Calculated properties

RbYSnTe3 [P2_1/m]
functional: r2SCAN+rVV10
principal component of the electric field gradient at the tin site: -8.66 ×10²¹ V/m²
EFG asymmetry parameter η at the Sn site: 0.42

Eu2TeBr2 [R-3m]
functional: r2SCAN+rVV10
principal component of the electric field gradient at the europium site: 3.03 ×10²¹ V/m²
EFG asymmetry parameter η at the Eu site: 0.00
modulus of the europium nuclear quadrupole coupling e²Qq/h: 66.2 MHz
highest pure quadrupole resonance frequency of europium: 19.9 MHz
principal component of the electric field gradient at the tellurium site: 0.94 ×10²¹ V/m²
EFG asymmetry parameter η at the Te site: 0.00

Sc2CrSbO8 [Cmmm]
functional: r2SCAN+U
principal component of the electric field gradient at the scandium site: -0.30 ×10²¹ V/m²
EFG asymmetry parameter η at the Sc site: 0.86
modulus of the scandium nuclear quadrupole coupling e²Qq/h: 1.60 MHz
highest pure quadrupole resonance frequency of scandium: 0.315 MHz
principal component of the electric field gradient at the chromium site: -1.22 ×10²¹ V/m²
EFG asymmetry parameter η at the Cr site: 0.87

Ti5VC3 [Cmmm]
functional: r2SCAN meta-GGA
principal component of the electric field gradient at the vanadium site: -7.47 ×10²¹ V/m²
EFG asymmetry parameter η at the V site: 0.89
modulus of the vanadium nuclear quadrupole coupling e²Qq/h: 9.40 MHz
highest pure quadrupole resonance frequency of vanadium: 1.84 MHz

CoFe2(PO4)3 [R-3c]
functional: r2SCAN+U
principal component of the electric field gradient at the cobalt site: -20.9 ×10²¹ V/m²
EFG asymmetry parameter η at the Co site: 0.05
modulus of the cobalt nuclear quadrupole coupling e²Qq/h: 213 MHz
highest pure quadrupole resonance frequency of cobalt: 45.5 MHz
principal component of the electric field gradient at the iron site: 2.24 ×10²¹ V/m²
EFG asymmetry parameter η at the Fe site: 0.02

V6WRu5 [Cmmm]
functional: r2SCAN meta-GGA
principal component of the electric field gradient at the tungsten site: -3.54 ×10²¹ V/m²
EFG asymmetry parameter η at the W site: 0.41

HfReSi [P-62m]
functional: r2SCAN meta-GGA
principal component of the electric field gradient at the hafnium site: 13.4 ×10²¹ V/m²
EFG asymmetry parameter η at the Hf site: 0.49
modulus of the hafnium nuclear quadrupole coupling e²Qq/h: 1096 MHz
highest pure quadrupole resonance frequency of hafnium: 229 MHz
principal component of the electric field gradient at the rhenium site: 18.8 ×10²¹ V/m²
EFG asymmetry parameter η at the Re site: 0.05

RbKFe2P2 [P4mm]
functional: r2SCAN+rVV10
principal component of the electric field gradient at the rubidium site: -4.25 ×10²¹ V/m²
EFG asymmetry parameter η at the Rb site: 0.07
modulus of the rubidium nuclear quadrupole coupling e²Qq/h: 13.7 MHz
highest pure quadrupole resonance frequency of rubidium: 6.86 MHz
principal component of the electric field gradient at the potassium site: -1.02 ×10²¹ V/m²
EFG asymmetry parameter η at the K site: 0.09

Ca2Cu3Ga5 [P-4m2]
functional: r2SCAN meta-GGA
principal component of the electric field gradient at the calcium site: -0.72 ×10²¹ V/m²
EFG asymmetry parameter η at the Ca site: 0.60
modulus of the calcium nuclear quadrupole coupling e²Qq/h: 0.708 MHz
highest pure quadrupole resonance frequency of calcium: 0.146 MHz

CsRh(SeO4)2 [P-3]
functional: r2SCAN meta-GGA
principal component of the electric field gradient at the cesium site: 5.67 ×10²¹ V/m²
EFG asymmetry parameter η at the Cs site: 0.00
modulus of the cesium nuclear quadrupole coupling e²Qq/h: 0.471 MHz
highest pure quadrupole resonance frequency of cesium: 0.101 MHz
principal component of the electric field gradient at the rhodium site: -3.24 ×10²¹ V/m²
EFG asymmetry parameter η at the Rh site: 0.00

La3Ir2Pd2Sn4 [Immm]
functional: r2SCAN meta-GGA
principal component of the electric field gradient at the palladium site: 15.1 ×10²¹ V/m²
EFG asymmetry parameter η at the Pd site: 0.32
modulus of the palladium nuclear quadrupole coupling e²Qq/h: 241 MHz
highest pure quadrupole resonance frequency of palladium: 70.8 MHz

Mn3Fe2Sb(PO4)6 [P1]
functional: r2SCAN+U
principal component of the electric field gradient at the antimony site: 4.46 ×10²¹ V/m²
EFG asymmetry parameter η at the Sb site: 0.91
modulus of the antimony nuclear quadrupole coupling e²Qq/h: 58.5 MHz
highest pure quadrupole resonance frequency of antimony: 15.7 MHz

Pd8SnGe2 [Immm]
functional: r2SCAN meta-GGA
principal component of the electric field gradient at the tin site: -3.73 ×10²¹ V/m²
EFG asymmetry parameter η at the Sn site: 0.75
principal component of the electric field gradient at the germanium site: 5.09 ×10²¹ V/m²
EFG asymmetry parameter η at the Ge site: 0.23
modulus of the germanium nuclear quadrupole coupling e²Qq/h: 24.1 MHz
highest pure quadrupole resonance frequency of germanium: 4.00 MHz

Sr6P3S [P2_1/c]
functional: r2SCAN+rVV10
principal component of the electric field gradient at the sulfur site: -2.18 ×10²¹ V/m²
EFG asymmetry parameter η at the S site: 0.97
modulus of the sulfur nuclear quadrupole coupling e²Qq/h: 3.66 MHz
highest pure quadrupole resonance frequency of sulfur: 2.10 MHz

CaZn2(PO4)2 [P-1]
functional: r2SCAN meta-GGA
principal component of the electric field gradient at the calcium site: -1.92 ×10²¹ V/m²
EFG asymmetry parameter η at the Ca site: 0.99
modulus of the calcium nuclear quadrupole coupling e²Qq/h: 1.89 MHz
highest pure quadrupole resonance frequency of calcium: 0.362 MHz

PdPtBr6 [P-31m]
functional: r2SCAN+rVV10
principal component of the electric field gradient at the bromine site: 48.1 ×10²¹ V/m²
EFG asymmetry parameter η at the Br site: 0.86
modulus of the bromine nuclear quadrupole coupling e²Qq/h: 359 MHz
highest pure quadrupole resonance frequency of bromine: 201 MHz

Ba3ZnON2 [P4/mmm]
functional: r2SCAN meta-GGA
principal component of the electric field gradient at the zinc site: -20.4 ×10²¹ V/m²
EFG asymmetry parameter η at the Zn site: 0.00
modulus of the zinc nuclear quadrupole coupling e²Qq/h: 60.2 MHz
highest pure quadrupole resonance frequency of zinc: 18.1 MHz
principal component of the electric field gradient at the oxygen site: -2.31 ×10²¹ V/m²
EFG asymmetry parameter η at the O site: 0.00

Zr6C2N [P-31m]
functional: r2SCAN meta-GGA
principal component of the electric field gradient at the nitrogen site: -0.02 ×10²¹ V/m²

CuHgSBr [Pmma]
functional: r2SCAN+rVV10
principal component of the electric field gradient at the copper site: 6.45 ×10²¹ V/m²
EFG asymmetry parameter η at the Cu site: 0.32
modulus of the copper nuclear quadrupole coupling e²Qq/h: 34.3 MHz
highest pure quadrupole resonance frequency of copper: 17.4 MHz
principal component of the electric field gradient at the sulfur site: -8.73 ×10²¹ V/m²
EFG asymmetry parameter η at the S site: 0.41

Y4AgGa3 [P4/mmm]
functional: r2SCAN meta-GGA
principal component of the electric field gradient at the yttrium site: -0.47 ×10²¹ V/m²
EFG asymmetry parameter η at the Y site: 0.56
principal component of the electric field gradient at the silver site: -0.27 ×10²¹ V/m²
EFG asymmetry parameter η at the Ag site: 0.00

ScZnGaAl [Pmmm]
functional: r2SCAN meta-GGA
principal component of the electric field gradient at the scandium site: -0.19 ×10²¹ V/m²
EFG asymmetry parameter η at the Sc site: 0.59
modulus of the scandium nuclear quadrupole coupling e²Qq/h: 1.03 MHz
highest pure quadrupole resonance frequency of scandium: 0.213 MHz
principal component of the electric field gradient at the zinc site: 2.52 ×10²¹ V/m²
EFG asymmetry parameter η at the Zn site: 0.86

Ti4Co2Pt3 [P-3m1]
functional: r2SCAN meta-GGA
principal component of the electric field gradient at the cobalt site: -0.74 ×10²¹ V/m²
EFG asymmetry parameter η at the Co site: 0.00
modulus of the cobalt nuclear quadrupole coupling e²Qq/h: 7.49 MHz
highest pure quadrupole resonance frequency of cobalt: 1.60 MHz

CsTlCoCl4 [P21/m]
functional: r2SCAN+U+rVV10
principal component of the electric field gradient at the cobalt site: -0.55 ×10²¹ V/m²
EFG asymmetry parameter η at the Co site: 0.86
modulus of the cobalt nuclear quadrupole coupling e²Qq/h: 5.54 MHz
highest pure quadrupole resonance frequency of cobalt: 1.09 MHz

CsAg2IBr2 [P21/m]
functional: r2SCAN+rVV10
principal component of the electric field gradient at the iodine site: 25.8 ×10²¹ V/m²
EFG asymmetry parameter η at the I site: 0.39
modulus of the iodine nuclear quadrupole coupling e²Qq/h: 428 MHz
highest pure quadrupole resonance frequency of iodine: 125 MHz

Ti2IBr3 [Pmn2_1]
functional: r2SCAN+U+rVV10
principal component of the electric field gradient at the iodine site: -3.62 ×10²¹ V/m²
EFG asymmetry parameter η at the I site: 0.92
modulus of the iodine nuclear quadrupole coupling e²Qq/h: 60.1 MHz
highest pure quadrupole resonance frequency of iodine: 16.1 MHz

La3AgIn3Ge2 [P-62m]
functional: r2SCAN meta-GGA
principal component of the electric field gradient at the lanthanum site: 4.79 ×10²¹ V/m²
EFG asymmetry parameter η at the La site: 0.27
modulus of the lanthanum nuclear quadrupole coupling e²Qq/h: 23.9 MHz
highest pure quadrupole resonance frequency of lanthanum: 5.08 MHz
principal component of the electric field gradient at the silver site: -3.55 ×10²¹ V/m²
EFG asymmetry parameter η at the Ag site: 0.00

Cs3Sc3TiS8 [R-3m]
functional: r2SCAN+rVV10
principal component of the electric field gradient at the cesium site: -19.3 ×10²¹ V/m²
EFG asymmetry parameter η at the Cs site: 0.38
modulus of the cesium nuclear quadrupole coupling e²Qq/h: 1.60 MHz
highest pure quadrupole resonance frequency of cesium: 0.338 MHz
principal component of the electric field gradient at the scandium site: -0.82 ×10²¹ V/m²
EFG asymmetry parameter η at the Sc site: 0.93

C6H10Cu2N20 [P21/c]
functional: r2SCAN+rVV10
principal component of the electric field gradient at the copper site: -9.34 ×10²¹ V/m²
EFG asymmetry parameter η at the Cu site: 0.26
modulus of the copper nuclear quadrupole coupling e²Qq/h: 49.7 MHz
highest pure quadrupole resonance frequency of copper: 25.1 MHz

SrNiZn2Ga [Imm2]
functional: r2SCAN meta-GGA
principal component of the electric field gradient at the strontium site: -1.72 ×10²¹ V/m²
EFG asymmetry parameter η at the Sr site: 0.72
modulus of the strontium nuclear quadrupole coupling e²Qq/h: 12.7 MHz
highest pure quadrupole resonance frequency of strontium: 2.03 MHz
principal component of the electric field gradient at the nickel site: 1.05 ×10²¹ V/m²
EFG asymmetry parameter η at the Ni site: 0.89

Sn3TeSe6 [P2_1/m]
functional: r2SCAN+rVV10
principal component of the electric field gradient at the tellurium site: -8.28 ×10²¹ V/m²
EFG asymmetry parameter η at the Te site: 0.41

C10H9AgF3N3O3S [P-1]
functional: r2SCAN+rVV10
principal component of the electric field gradient at the silver site: 13.6 ×10²¹ V/m²
EFG asymmetry parameter η at the Ag site: 0.51
principal component of the electric field gradient at the sulfur site: 2.50 ×10²¹ V/m²
EFG asymmetry parameter η at the S site: 0.27
modulus of the sulfur nuclear quadrupole coupling e²Qq/h: 4.20 MHz
highest pure quadrupole resonance frequency of sulfur: 2.12 MHz

Ca2ScNi9 [R-3m]
functional: r2SCAN meta-GGA
principal component of the electric field gradient at the calcium site: -0.49 ×10²¹ V/m²
EFG asymmetry parameter η at the Ca site: 0.00
modulus of the calcium nuclear quadrupole coupling e²Qq/h: 0.483 MHz
highest pure quadrupole resonance frequency of calcium: 0.103 MHz
principal component of the electric field gradient at the scandium site: 3.68 ×10²¹ V/m²
EFG asymmetry parameter η at the Sc site: 0.00